- Lu<sub>2</sub>MgO<sub>4</sub> in No. 139: DFT-PBEsol CBM effective mass 0.34 m0
- Cl<sub>2</sub>KTl in No. 164: MACE-MPA-0 (machine-learned potential) lowest ω<sub>opt</sub>(Γ) (< 0 if imaginary) 20.68 cm-1
- C<sub>14</sub>GeSn in No. 115, +1% biaxial strain parallel to (001), zero out-of-plane strain: DFT (LDA) calculated lowest direct bandgap 2.028 eV
- Ag<sub>2</sub>Cu<sub>4</sub>Ni in No. 107: vdW-DF-cx ΔE<sub>f</sub> 0.1 eV atom⁻¹
- In<sub>2</sub>LaO<sub>6</sub>Y in No. 156: DFT-HSE06 calculated E<sub>g</sub> 2.8 eV
- NbO<sub>8</sub>P<sub>2</sub>Ta in No. 119: MACE-MPA-0 (machine-learned potential) (remark: without LO-TO splitting) ω<sub>max</sub>(Γ) 967 cm-1
- CdPtSi in No. 216: DFT-PBEsol cell volume per atom 19 Å3/atom
- BiSb<sub>3</sub>Te<sub>6</sub> in No. 160, (0001) plane strained biaxially by -3%: PBE+D3(BJ) cell volume per atom 31 Å3/atom
- NbO<sub>6</sub>Sc<sub>2</sub>Sr in No. 123, at a pressure of 3 GPa: MACE-MPA-0 (machine-learned potential) cell volume per atom 13 Å3/atom
- CO<sub>4</sub>Si in No. 164: DFT-PBEsol density 2.101 g cm⁻³, ⟨d<sub>NN</sub>⟩ 1.456 angstrom, lattice parameter a 4.858 angstrom, lattice constant c 8.051 angstrom, ⟨d⟩ from the C site to its 4 NNs 1.432 angstrom
- Si<sub>2</sub>TaV in No. 47: DFT-PBE DOS within ~0.2 eV of E<sub>F</sub> 0.570 states/eV per atom
- InAl7N8 in P3m1, on the lattice of GaAl7N8: DFT-PBE CBM effective mass 0.53 m0
- Ag<sub>2</sub>GeO<sub>2</sub> in No. 15: PW91 calculated lowest direct bandgap 1.483 eV
- Mn6IrNiN2 in P4/mmm, at 2.5 GPa: DFT (LDA) DOS within ~0.2 eV of E<sub>F</sub> 1.138 states/eV per atom
- rutile MoO2 in P42/mnm, -1% uniaxial strain along [110]: DFT-PBE DOS within ~0.2 eV of E<sub>F</sub> 0.293 states/eV per atom, spin polarisation of the electronic states near the Fermi level 66.79 %, largest local magnetic moment (spin contribution) 1.135 Bohr magnetons, elastic strain energy 1.466 meV/atom, uniaxial normal stress (compression negative) -3.867 GPa
- CrMo3N2 in C2/m: DFT (LDA) cell volume per atom 11 Å3/atom